crystal	space group	functional	remark	result
Lu₂AgCuTe₄	P3m1	r2SCAN+rVV10	-	volume per atom 29 A^3/atom
RbClF2	R-3m	DFT-r2SCAN	-	volume per atom 26 A^3/atom
Sr₃Al₄Si₂	P3̄m1	DFT-r2SCAN	-	density ρ 3.03 g/cm³; energy relative to the most stable decomposition products 35 meV/atom; atomisation energy per atom 3.61 eV atom⁻¹; total DOS at the Fermi energy 0.40 per eV per atom
Ba₂NF	Pmmn	DFT-HSE06	-	theoretical Eg 1.4 eV
Ba₃Ga₃Si₂AsO₁₄	P321	DFT-r2SCAN	-	dh 0.0 pC/N; largest shear component of the piezoelectric tensor dij 10.7 pC/N; maximum thickness-shear mode (TSM) coupling k² 5.2 %
R-Nb2O5	C2/m	r2SCAN with independent particles and HSE06's gap, where absorption reaches 1 per μm	by direct transitions alone, 0.89 eV above the indirect gap	optical absorption edge taken at α = 1 μm⁻¹ 4.62 eV
Y₂RuIn	P4/mmm	DFT-r2SCAN	-	density ρ 7.05 g/cm³; energy relative to the most stable decomposition products -19 meV/atom; atomisation energy per atom 4.76 eV atom⁻¹; total DOS at the Fermi energy 0.40 per eV per atom
Li₂IrGa₃	P3̄m1	DFT-r2SCAN	-	formation enthalpy -0.4 eV atom⁻¹